## paraguanajuatite (Bi2Se3), P interstitial defect
r2SCAN+rVV10 results
net atomic charge of P from Bader analysis, defect charge state +5: 0.56 e
net atomic charge of P from Bader analysis, defect charge state +3: 0.46 e
net atomic charge of P from Bader analysis, defect charge state +1: 0.08 e
net atomic charge of P from Bader analysis, defect charge state -1: -0.29 e